{"compound": "wurtzite AlN", "space_group": "P63mc, hexagonal", "system": "tungsten at the aluminum position (W_Al), charge +1, spin 1, about C3v symmetry, nucleus: Al with 4 N at 1.89 to 1.91 Å, 3.26 Å from the atom with the most spin, mean of 3 alike", "method": "r²SCAN on HSE06 geometries", "remark": "the sign means little, as η is near 1", "²⁷Al CQ [MHz]": -1.64}